compound  system  theory  remark  IR intensity per cell summed over both in-plane directions [km/mol]
α-cristobalite SiO2(101) with 4.9 single silanols per nm²  band of the O-H stretch of OH bonded to Hf (the 2nd highest in wavenumber of 3 such; one mode per cell) at the reacting site before the step Hf-O-H* + SiH(NMe2)3 → Hf-O-SiH(NMe2)2* + HNMe2 (earlier: HfCl4 binds at O-H and loses Cl as HCl, then H2O replaces the grafted group's Cl with OH, releasing HCl (three times)), 1.6 nm² cell  GGA-PBEsol  not checked against measurements; rough, from few k-points  140